| formula | system | theory | remark | result |
|---|---|---|---|---|
| bare Pt(111) surface | one impact of a neutral 14.3 eV Xe atom, approach at 45° from perpendicular, extrapolated incoming path passing two first-layer Pt atoms at 1.71 and 0.47 Å, target temperature 0 K, depth increasing inward from the highest host atom | r²SCAN molecular dynamics | one trajectory, not a mean | rise in potential energy 1.3 fs into the simulation -0.06 eV; rise in potential energy 16.5 fs into the simulation -0.10 eV; rise in potential energy 30.6 fs into the simulation -0.11 eV; rise in potential energy 44.8 fs into the simulation -0.02 eV; rise in potential energy 59 fs into the simulation 0.37 eV; rise in potential energy 73.7 fs into the simulation 2.25 eV |
| initially clean W(110) with 28.3 H atoms added per nm² | recoil ejection of H from the surface, 2.563 eV primary knock-on atom H in the topmost position, 1 H–W bond to the slab, directed along the normal toward vacuum, 0.85 nm² cell, 0 K, one simulation | r²SCAN molecular dynamics | - | rise in potential energy 2.6 fs into the simulation 0.94 eV; rise in potential energy 6.39 fs into the simulation 1.99 eV; rise in potential energy 12.83 fs into the simulation 2.30 eV; rise in potential energy 22.17 fs into the simulation 2.31 eV; rise in potential energy 31.54 fs into the simulation 2.31 eV |